Calculated properties

Q: What does SevenNet-0 (machine-learned potential) give for WGaS4 [#12]?
A: The Θ_D (elastic) is 282.8 K.

Q: What does PBEsol give for ScAsSSe3 [#1]?
A: The Θ_D (elastic) is 207.8 K.

Q: What does HSE06 give for Y2PtCu [#123]?
A: The Θ_D (elastic) is 255.6 K.

Q: What does PBEsol give for NbTiMo2 [#216]?
A: The Θ_D (elastic) is 347.9 K.

Q: What does HISS give for Mg2BiSbO6 [#148]?
A: The Θ_D (elastic) is 539.0 K.

Task: estimate the HSE06 result for RbTlGe2Cl6 [#146].
Answer: Θ_D (elastic) 75.40 K

Task: estimate the HSE06 result for Sc2MoGa3 [#166].
Answer: Θ_D (elastic) 431.1 K

Q: What does PBEsol give for Na6OS2 [#164]?
A: The Θ_D (elastic) is 397.9 K.

Task: estimate the PBEsol result for CuPdSn8 [#21].
Answer: Θ_D (elastic) 202.7 K

Task: estimate the HSE06 result for K2ZrH6 [#189].
Answer: Θ_D (elastic) 436.4 K

Q: What does PBEsol give for K4AgCl5 [R-3m]?
A: The Θ_D (elastic) is 170.3 K.

Task: estimate the PBEsol result for Ag2CuTaTe4 [P-42m].
Answer: Θ_D (elastic) 155.3 K

Task: estimate the MACE-MPA-0 (machine-learned potential) result for Ta3W5N8 [C2/m].
Answer: Θ_D (elastic) 520.1 K

Q: What does PBEsol give for RaCd2P2 [#164]?
A: The Θ_D (elastic) is 250.7 K.

Q: What does HSE06 give for ZrAlZn [I4mm]?
A: The Θ_D (elastic) is 336.8 K.

Task: estimate the PBEsol result for V5Ir [#65].
Answer: Θ_D (elastic) 465.4 K

Q: What does PBEsol give for BaSrBiAsO6 [#146]?
A: The Θ_D (elastic) is 230.5 K.

Task: estimate the SevenNet-l3i5 (machine-learned potential) result for In3Al2NP4 [#44].
Answer: Θ_D (elastic) 339.9 K

Q: What does PBEsol give for Ag3P (trisilver phosphide) [#59]?
A: The Θ_D (elastic) is 181.2 K.

Q: What does PBEsol give for TiCrNiAl [F-43m]?
A: The Θ_D (elastic) is 433.8 K.

Q: What does PBEsol give for ZrTaO4F [#17]?
A: The Θ_D (elastic) is 466.9 K.

Task: estimate the PBEsol result for Na6OSe2 [#164].
Answer: Θ_D (elastic) 317.3 K

Task: estimate the PBEsol result for HfTiMnCo [#99].
Answer: Θ_D (elastic) 373.1 K

Task: estimate the PBEsol result for ZrIr2Cu [#123].
Answer: Θ_D (elastic) 364.5 K